DFT results

At the r2SCAN level, RbPt2S3 [No. 166] (at 600 K) shows a frequency at 50% cumulative lattice thermal conductivity of 57 cm^-1 and a frequency at 90% cumulative lattice thermal conductivity of 171 cm^-1.
At the r2SCAN level, W7Mo [Im-3m] (at 300 K) (remark: metallic, and in good metals electrons carry most of the heat; the lattice part leaves out scattering by electrons, so may be too high) shows a κe (Wiedemann–Franz, 300 K) of 140 W/m-K, a lattice thermal conductivity of 65 W/m-K, an isotopically pure lattice thermal conductivity of 79 W/m-K, a lattice thermal conductivity of a polycrystal with 100 nm grains of 29 W/m-K, a lattice thermal diffusivity of 26 mm²/s, a CV/V of 2.46 MJ/(m³ K) and a heat-capacity-weighted anharmonic linewidth-to-frequency ratio in percent of 0.089.
According to HSE06, Ca2Ga2SiO6(OH)2 [I-42m] has an electronic part of the relative permittivity (εel) of 2.77, a RI of 1.66, an optical birefringence of 0.001, a below-bandgap Fresnel reflectance of 0.062 and an electronic polarizability of 15.7 Å³ per formula unit.
At the r2SCAN level, LiAg3O2 [No. 72] (remark: without LO-TO splitting) shows a highest phonon wavenumber at q = 0 (without LO–TO splitting) of 472 cm^-1.
At the HSE06 + spin-orbit coupling level, Ca2Pd2Ge [No. 43] shows an a-axis electrical conductivity per relaxation time σ/τ of the undoped material at room temperature of 35 ×10¹⁸ per Ω m s, an a-axis electrical conductivity per relaxation time σ/τ of the undoped material at 600 K of 52 ×10¹⁸ per Ω m s, an a-axis electrical conductivity per relaxation time σ/τ of the undoped material at 900 K of 69 ×10¹⁸ per Ω m s, an undoped conductivity σ along lattice vector b divided by scattering time τ at room temperature of 73 ×10¹⁸ per Ω m s, an undoped conductivity σ along lattice vector b divided by scattering time τ at 600 K of 86 ×10¹⁸ per Ω m s and an undoped conductivity σ along lattice vector b divided by scattering time τ at 900 K of 100 ×10¹⁸ per Ω m s.
According to HSE06 + spin-orbit coupling, electrons in SrTeSe2 [No. 6] has a peak thermoelectric power factor per relaxation time at room temperature of 4.7 ×10¹⁰ W/(m K² s), a peak thermoelectric power factor per relaxation time at 600 K of 16 ×10¹⁰ W/(m K² s) and a peak thermoelectric power factor per relaxation time at 900 K of 32 ×10¹⁰ W/(m K² s).
According to r2SCAN+rVV10, tellurium dioxide [No. 2] has a mean on-site force constant Φii of Te of 377 N/m and a mean on-site force constant Φii of O of 189 N/m.
According to r2SCAN + spin-orbit coupling, LaPdScSe3 [No. 11] (remark: The undoped crystal's own electrons and holes change the coefficient by 10 μV/K or more up to 10²⁰ per cm³ at 300 K, up to 10²⁰ at 600 K and up to 10²⁰ at 900 K, and the second set's often at heavier doping and lower temperature too. Those values, of which some even have their sign reversed, hang on the overlap, and on giving electrons and holes the same relaxation time. r2SCAN can close a real gap. HSE06 gives these bands a gap of 0.21 eV) has a 300 K undoped thermopower along the axis of third-highest σ of -5 μV K⁻¹, a 600 K undoped thermopower along the axis of third-highest σ of -31 μV K⁻¹ and a 900 K undoped thermopower along the axis of third-highest σ of -29 μV K⁻¹.
According to r2SCAN + spin-orbit coupling, holes in SrPtGeO5 [No. 15] (remark: The undoped crystal's own electrons and holes change the coefficient by 10 μV/K or more up to 10¹⁹ per cm³ at 600 K and up to 10²⁰ at 900 K, and the second set's often at heavier doping and lower temperature too. Those values, of which some even have their sign reversed, hang on the gap, and on giving electrons and holes the same relaxation time. r2SCAN usually makes a gap too narrow. HSE06 gives these bands a gap of 1.90 eV) has a thermoelectric power (TEP) at 900 K with doping of 1e+18 per cubic centimetre of -60 μV K⁻¹, a thermoelectric power (TEP) at 900 K with doping of 1e+19 per cubic centimetre of 118 μV K⁻¹, a thermoelectric power (TEP) at 900 K with doping of 1e+20 per cubic centimetre of 374 μV K⁻¹ and a thermoelectric power (TEP) at 900 K with doping of 1e+21 per cubic centimetre of 191 μV K⁻¹.
At the r2SCAN level, Ba3Y2TcO9 [No. 164] (remark: has imaginary modes; may be too low, without LO-TO splitting) shows a highest lattice vibrational frequency of 775 cm^-1.
At the r2SCAN+rVV10 level, WMo2S6 [No. 156] shows a calculated band gap of 1.08 eV.
At the r2SCAN level, ZnAlCrS4 [No. 74] shows a constant-volume specific heat capacity at 298 K of 0.557 kJ/(kg K).
At the r2SCAN + spin-orbit coupling level, holes in Sr3In5 [No. 63] (remark: The undoped crystal's own electrons and holes change the coefficient by 10 μV/K or more up to 10²¹ per cm³ at 300 K, up to 10²¹ at 600 K and up to 10²¹ at 900 K, and the second set's often at heavier doping and lower temperature too. Those values hang on the overlap, and on giving electrons and holes the same relaxation time. r2SCAN can close a real gap. HSE06 gives these bands no gap) shows a thermoelectric power (TEP) at 900 K with doping of 1e+18 per cubic centimetre of 21 μV K⁻¹, a thermoelectric power (TEP) at 900 K with doping of 1e+19 per cubic centimetre of 20 μV K⁻¹, a thermoelectric power (TEP) at 900 K with doping of 1e+20 per cubic centimetre of 20 μV K⁻¹ and a thermoelectric power (TEP) at 900 K with doping of 1e+21 per cubic centimetre of 16 μV K⁻¹.
At the HSE06 + spin-orbit coupling level, kermesite (Sb2OS2) [P-1] shows a conductivity-to-relaxation-time ratio (undoped, most conductive direction, 900 K) of 0.00021 ×10¹⁸ per Ω m s, a second-highest principal conductivity over scattering time at 900 K without doping of 4.2e-05 ×10¹⁸ per Ω m s and a smallest principal value of intrinsic σ/τ at 900 K of 6.3e-06 ×10¹⁸ per Ω m s.
According to r2SCAN, Ba2Cu2SeSF2 [No. 99] (remark: without LO-TO splitting) has a highest phonon wavenumber at q = 0 (without LO–TO splitting) of 289 cm^-1.
At the r2SCAN level, MgZnS2 [Pmc21] shows a r.m.s. amplitude of vibration of magnesium parallel to the a axis at 298 K of 0.107 angstrom, a Mg rms displacement from equilibrium along b, ⟨u_b²⟩^(1/2), at 298 K of 0.107 angstrom, an rms displacement of Mg along c at 298 K of 0.112 angstrom, a r.m.s. amplitude of vibration of zinc parallel to the a axis at 298 K of 0.109 angstrom, a Zn rms displacement from equilibrium along b, ⟨u_b²⟩^(1/2), at 298 K of 0.107 angstrom and an rms displacement of Zn along c at 298 K of 0.109 angstrom.